Simulation summary

- α-AlF3, As_{F} center: hybrid DFT (HSE06) distance from the As atom to its nearest neighbour, Al (charge -2) 2.28 Å, displacement of the As atom from the lattice site (charge -2) 1.06 Å
- amorphous mixed oxide of indium, gallium and zinc in the atomic proportions 1:2:1, Ga atom (bonded to 4 O; 3.88 Å from the defect) at an O vacancy holding two H (charge 0; as two H on metals; the missing O was bonded to 3 In; nearest metals In at 2.1 Å, In at 2.1 Å, In at 2.1 Å, Ga at 3.2 Å and Zn at 3.7 Å): DFT (r2SCAN) (remark: not checked against measurements; a learned potential made the glass; with the core hole its sign may differ) initial-state Ga 1s binding-energy shift (relative to its element's mean in the defect-free film) 0.00 eV, initial-state Ga 1s binding-energy shift (relative to the same atom without the defect) 0.03 eV
- amorphous mixed oxide of indium, gallium and zinc in the atomic proportions 2:1:2, Ga atom (with a share of the trapped electrons; neighbours O at 1.86, 1.89 and 1.94 Å; nearest metal In at 2.69 Å; 1.48 Å from the defect) at an O vacancy holding one H (charge -1; as H on metal; the missing O was bonded to 1 In, 1 Ga and 2 Zn; nearest metals Ga at 1.5 Å, In at 1.9 Å, Zn at 2.2 Å, In at 3.0 Å and In at 3.6 Å): HSE06 on r²SCAN geometries (remark: such values missed their lab check; a learned potential made the glass; metals trap two of the electrons, and in HSE06 such forms are almost never as stable as charge +1; the sign means little, as η is near 1) quadrupole coupling C_Q of ⁷¹Ga -16.1 MHz, field-gradient asymmetry η 0.91
- Ir(acac)(CO) adsorbed on Si-terminated IrSi(011) (axes b < a < c), acac: acetylacetonate: rev-vdW-DF2 longest C-O bond length within the adsorbate 1.44 Å, longest Ir-C bond length within the adsorbate 2.25 Å
- a-InGaZnO (In:Ga:Zn = 1:1:4) with one O atom replaced by F: HISS (remark: a learned potential made the glass; not checked against measurements; some of its traps are shallow in r2SCAN, and may ionise in a larger cell) standard deviation over sites of the transition level (+1/-1) 0.26 eV
- the reaction CCN* → CN* + C* on Ni-terminated δ-Ni2Si(100) (axes b < a < c): rev-vdW-DF2 C-C distance in the transition state (breaking bond) 1.88 Å, magnitude of the transition state's imaginary frequency (rigid slab) 397 cm-1, net Bader charge on the adsorbate in the transition state -1.47 e, zero-point correction to the forward barrier -0.07 eV
- amorphous InGaZnO4 surface with OH at an areal density of 6.9 nm⁻², Si atom (in ClH2Si; bonded to 2 H and Cl, and to O of the surface) of reacted SiH2Cl2 (split into ClH2Si (on O) and Cl (on Ga)), adsorption density 0.86 nm⁻²: PBEsol ΔSCF on r²SCAN+rVV10 geometries (remark: not checked against measurements; one small patch, and a learned potential made the glass; the surface is metastable, as it has a lower form; other products may be lower) core-level Si 2p3/2 binding-energy shift (relative to Si bonded to 2 H and 2 Cl in gaseous SiH2Cl2) -2.12 eV
- O-site N in amorphous In-Zn mixed oxide ([In]:[Zn] = 2:1), on O site, pre-defect bond distances to Zn/In/In = 1.90/2.05/2.08 Å, E_C − E_F = 0, w.r.t. ½N2 and ½O2: HSE06 (relaxed in HSE06) (remark: a learned potential made the glass; not checked against measurements, and a related check on crystals missed; one site in one model; includes a lasting rearrangement of the glass) formation energy (charge -1) 3.82 eV
- boundary self-diffusion in fcc Ag along the Σ5 (210)[001] STGB: RPBE (remark: the same calculation in r2SCAN missed its lab check; may depend on the cell's width) migration barrier of the Ag vacancy (along [1-20]) 0.30 eV, migration barrier of the Ag self-interstitial (along [1-20]) 0.34 eV
- second transition state in the aqueous cleavage of the Si-O bond of Si(OH)3-OH by HF with acetic acid, 3 further explicit waters, etchant at 1 mol/L, its parts already together, associative path; at this point: H transfer: B3LYP-D4/C-PCM Si-O distance (bond to the leaving group) 1.663 Å, magnitude of the imaginary frequency 450 cm-1
- amorphous SiO2 surface with OH at an areal density of 4.1 nm⁻², C atom (in a molecule with no bond to the surface; bonded to 2 H, N and C; one of 4 alike) of intact adsorbed Zr(NEtMe)4, adsorption density 0.69 nm⁻²: PBEsol ΔSCF on r²SCAN+rVV10 geometries (remark: not checked against measurements; one small patch, and a learned potential made the glass; the surface is metastable, as it has a lower form; at best metastable, as a reacted form is lower) core-level C 1s binding-energy shift (relative to C bonded to 2 H, N and C in gaseous Zr(NEtMe)4) 0.07 eV
- suspended 2-cation-layer-thick TiO2 membrane cut parallel to the (001) plane of anatase (I41/amd), without adsorbed species: r²SCAN+rVV10 (remark: not checked against measurements) surface stress along the cell's 3.77 Å edge (positive if tensile) -0.76 N/m, surface stress perpendicular to the cell's 3.77 Å edge (positive if tensile) 6.43 N/m, magnitude of the shear surface stress along the cell's 3.77 Å edge 0.01 N/m